First-principles data

formula; system; theory; remark; log10 of the uptake rate on TiN(100) over that on SiO2 (150 °C); log10 of the uptake rate on TiN(100) over that on SiO2 (250 °C); log10 of the uptake rate on TiN(100) over that on SiO2 (350 °C)
clean TiN(100) vs. a-SiO2 with 4.1 OH/nm²; "initial uptake of bis(tert-butylimido)bis(dimethylamido)molybdenum after the inhibitor acetylacetone (enol) (100 Pa; a full layer wherever it stays), under 10 Pa of precursor"; transition-state theory on optB88-vdW//r2SCAN+rVV10 (no better than guessing on published processes); "r2SCAN+rVV10 missed its lab check on sticking probabilities; first steps on ideal surfaces, not a film's selectivity; one patch of a glass that a learned potential made; the slab has a lower form; this approach missed its lab check on selectivity; uptake on SiO2 may be too high; uptake on TiN(100) may be too low"; -50.2; -42.8; -37.7